DFT results

We ran GGA-PBEsol on BaPbZrNbO6 [F-43m] and found that its electronic DOS in a window of about ±0.2 eV centered on the Fermi energy is 0.315 states/eV per atom.
We ran GGA-PBEsol on an atomically thin sheet of Re1 S2 Se2 V1 (with the lattice vectors of MoReS$_2$Se$_2$) and found that its mean nearest-neighbor separation is 2.383 angstrom, its thickness excluding van der Waals radii is 3.146 angstrom and its average of the 6 shortest interatomic distances from the V site is 2.398 angstrom.
We ran GGA-PBE on a sheet of TiSe2 and found that its electronic DOS in a window of about ±0.2 eV centered on the Fermi energy is 0.274 states/eV per atom and its mean 2D Young's modulus is 58.27 N/m.
We ran GGA-PBEsol on Ge1 Hf2 O6 [#5] (remark: doubtful: it includes the strain energy of another functional's geometry) and found that its ΔH$_f$ is -2.64 eV atom⁻¹.
We ran HSE on SrAl2TiO6 [R32] and found that its calculated E$_g$ is 3.11 eV.
When Ge2 Si1 [#6] is calculated with rSCAN (remark: doubtful: it includes the strain energy of another functional's geometry), the ΔH$_f$ is 0.02 eV atom⁻¹.
We ran r²SCAN+rVV10 on Al1 In2 N4 Sc1 [#8] (uniaxial strain ε = +2% along [100]) and found that its orientationally averaged effective hole mass (harmonic average) is 1.659 m_e, its strain energy is 2.828 meV atom⁻¹ and its tension-positive uniaxial stress is 3.464 GPa.
We ran GGA-PBE on Hf1 S4 Ti1 [#65] and found that its volume is 21.4 Å³/atom.
We ran GGA-PBE on Ba2LaSbO6 [R-3] (+2% biaxial strain in the (0001) plane, other dimensions held) (remark: doubtful) and found that its orientationally averaged effective hole mass (harmonic average) is 5.750 m_e.
When Mn1 Se1 [#119] is calculated with SCAN, the magnetic moment per atom is 0.00 Bohr magnetons per atom.
When W3Mo2Si10 [C2/m] (+2% uniaxial strain along [010]) is calculated with GGA-PBEsol, the volume is 13.5 Å³/atom.
We ran PBE+D3(BJ) on S4 Sn1 Zr1 [#156] and found that its volume is 22.4 Å³/atom.